Simulation summary

Crystal; Symmetry; Theory; Result
glycine silver nitrate; P21; r2SCAN+rVV10 shifted to the HSE06 gap; "refractive index along the b axis at 589 nm 1.70; index of refraction at 589 nm almost perpendicular to the ab-plane 1.72; principal refractive index at 589 nm (9° from a) 1.85"
C17H17ClO4; P-1; r2SCAN+rVV10; average volume per atom 9.2 Å³/atom
Al2AuTi3; Cmmm; DFT-r2SCAN; average volume per atom 16.4 Å³/atom
ZnIrSbO6; P42nm; DFT-r2SCAN; "m_h* (ab plane) 4.6 m₀; hole effective mass along the c axis 0.87 m₀"